DFT results

PBEsol run on monoclinic AuZn4Al5 in Cm, monoclinic finished: volumetric mass density = 5.815 g cm⁻³, mean NN distance = 2.579 Å, lattice parameter along the a axis = 11.72 Å, b-axis length = 3.985 Å, lattice constant c = 8.488 Å, lattice angle β of the conventional cell = 121.2 °